Computed values

When Ba2Cl3F (space group Pn-3m) is calculated with GGA-PBEsol, the formation energy is -2.8 eV atom⁻¹.
We ran GGA-PBEsol on zinc-blende AlSb (pressurized to 2 GPa) and found that its a-axis lattice constant is 6.085 Å, its mass per unit volume is 4.384 g cm⁻³, its average distance from each atom to its closest neighbor is 2.635 Å, its minimum first-shell distance around Al is 2.635 Å, its longest Al–neighbour distance in the first coordination sphere is 2.635 Å and its change in cell volume is -3.369 %. Experiment gives AlSb (F-43m) at ambient pressure a = 6.14 Å (300 K). Experiment gives AlSb (cubic, F-43m) at ambient pressure a density of 4.26 g/cm³ (298 K).